{"compound": "bare Ru(0001)", "system": "reaction Hf(OiPr)4 → C12H27HfO4* + H* (by C-H scission; Hf(OiPr)4 = tetraisopropoxohafnium) at a full inhibitor layer of (dimethylamino)trimethylsilane (bound by SiMe3(NMe2) → SiC5H14N* + ½ H2; 1.9 per nm²), less one molecule per cell,, 1.57 nm² cell", "method": "r²SCAN+rVV10", "Bader charge of the reacting Ru atom at the transition state [e]": 0.05, "Bader charge of the reacting C atom at the transition state [e]": 0.42, "Bader charge of the reacting H atom at the transition state [e]": -0.08}